gas-phase H2S activation by RhCl(PF3) through oxidative addition to yield RhH(SH)Cl(PF3); PBE0-D3(BJ)//ωB97X-D3(BJ) (remark: the same calculation in ωB97M-V missed its lab check on activation energies); ΔH‡(298 K) relative to separated reactants on the triplet surface 1.6 kJ/mol